Calculated properties

Nb2Mo2C3 (space group C2/m, No. 12), spin-orbit: if heavy
functional: isotropic Eliashberg theory in r²SCAN
superconducting temperature by isotropic Eliashberg theory: 6.8 K

Ti4N3 (space group Cmmm, No. 65), (010) facet
functional: r²SCAN
surface energy: 1.9 J/m2

MoPt2-type CrNi2
functional: r²SCAN
formation energy: 0.0 eV/atom

Li2Ba3Zr(PO4)4 (space group P-3)
functional: r²SCAN
density: 3.99 g/cm³
energy above competing phases: 13 meV/atom
cohesive energy: 5.83 eV/atom

Nb6RhAl (space group Pm-3), (221) surface
functional: r²SCAN
work function: 3.9 eV

YCu2 (space group Imma, No. 74)
functional: GGA-PBEsol
phonon-limited resistivity at 300 K along the best direction: 19.63 μΩ cm
ratio of the highest to the lowest resistivity by direction: 1.71
phonon-limited resistivity at 77 K by Ziman's formula: 4.88 μΩ cm
rise of the phonon-limited resistivity with temperature at 300 K: 0.350 % per K
Drude lifetime of the electrons at 300 K: 10.4 fs
plasma energy in PBEsol: 4.26 eV

Li6C3Cl2 (space group P2_1/c, No. 14)
functional: HSE
formation energy: -0.7 eV/atom

ZnBeSe2 (space group P-4m2, No. 115)
functional: G0W0 from r²SCAN (with r²SCAN's spin-orbit coupling added)
computed least direct gap by G0W0 with spin-orbit coupling: 3.85 eV
computed excess of the least direct gap over the band gap by G0W0 with spin-orbit coupling: 0.00 eV

Na2Li2Ca8BiSb3O4 (space group Pmmm, No. 47), (110) facet
functional: r²SCAN+rVV10
remark: may be polar
surface energy: 1.1 J/m2

AlB2-type beryllium diboride
functional: G0W0 from r²SCAN
lifetime of electrons at 2 eV by G0W0: 11.3 fs
inelastic mean free path of electrons at 2 eV by G0W0: 17.7 nm
inelastic mean free path of electrons at 5 eV by G0W0: 5.2 nm
lifetime of holes at 2 eV by G0W0: 8.5 fs
inelastic mean free path of holes at 2 eV by G0W0: 9.2 nm

BaCu2O4 (space group Fmmm, No. 69), temperature: 300
functional: Boltzmann equation in r²SCAN
mean lattice thermal conductivity at 300 K by the Boltzmann equation in r2SCAN: 14.07 W/(m K)
lattice thermal conductivity in r2SCAN at 300 K in the worst direction: 4.05 W/(m K)
ratio of the lattice thermal conductivity in r2SCAN at 300 K in the best direction to that in the worst: 7.9
mean width of the phonons, as a share of their frequency, in r2SCAN at 300 K: 1.4 %
share of the lattice thermal conductivity that is tunnelling between modes at 300 K by the Boltzmann equation in r2SCAN: 2.51 %

antimony tetroxide (space group Fd-3m, No. 227)
functional: r²SCAN+rVV10
magnetic moment: 0.0 μB/atom

pyrochlore bismuth pyrotitanate
functional: r²SCAN
shear modulus: 81 GPa
Young's modulus: 213 GPa

Na2V3O7 (space group P-31c, No. 163)
functional: r²SCAN+U
density: 3.18 g/cm³
energy above competing phases: 14 meV/atom

ScHf3N4 (space group R-3m, No. 166)
functional: r²SCAN
magnetic moment: 0.0 μB/atom

Li2CuNi7TiO11 (space group P1)
functional: r²SCAN
shear modulus: 74 GPa
Young's modulus: 195 GPa

thallium antimonide (space group Fm-3m, No. 225)
functional: r²SCAN
bulk modulus: 46 GPa

beta′-molybdenum trioxide, wavelength: 355, thickness: 2000, diameter: 50, bias: 3, gap: HSE06, bands: semilocal
functional: AMSET (on r²SCAN's bands)
mobility of electrons in the photodiode: 69.2 cm²/(V s)
mobility of holes in the photodiode: 8.0 cm²/(V s)

KTlRe2O8 (space group P-1), (001) surface
functional: r²SCAN
surface energy: 0.2 J/m2

InAl2Sb3 (space group P-4m2, No. 115), carriers: holes
functional: full matrix elements in PBEsol, on HSE06's bands
hole mobility from full matrix elements: 610 cm²/(V s)

Ca2CdSb2 (space group Cmc21)
functional: r²SCAN+rVV10
magnetic moment: 0.0 μB/atom

Cd2ZnAsI3 (space group Pm)
functional: r²SCAN+rVV10
volume: 35 Å³/atom

NiZn2Ga (space group P6_3/mmc, No. 194)
functional: r²SCAN
formation energy: -0.2 eV/atom

LaCrO3 (space group R-3c)
functional: r²SCAN+U
density: 6.75 g/cm³
energy above competing phases: -125 meV/atom
measured: LaCrO3 (perovskite, Pnma): density 6.74 g/cm³

TaNS (space group P2_13, No. 198), (110) facet
functional: r²SCAN
surface energy: 1.0 J/m2

palladinite (palladium oxide)
functional: r²SCAN
bulk modulus: 180 GPa

rock-salt CoO (space group Fm-3m)
functional: r²SCAN+U
magnetic moment: 0.0 μB/atom

Li7Si2 (space group P-3m1, No. 164), (01-11) facet
functional: r²SCAN
remark: perhaps lowered by a distortion
surface energy: 0.7 J/m2

BeBON (space group R3m, No. 160)
functional: r²SCAN
formation energy: -2.0 eV/atom

SrCaAuSb (space group P4/nmm, No. 129)
functional: r²SCANh
volume: 28 Å³/atom

HgCdBr4 (space group R-3m, No. 166)
functional: G0W0 from r²SCAN, before the exciton
computed band gap by G0W0, before the exciton: 3.54 eV

WNiB2 (space group C2/m, No. 12), (31-1) facet, spin-restricted
functional: r²SCAN
surface energy: 2.4 J/m2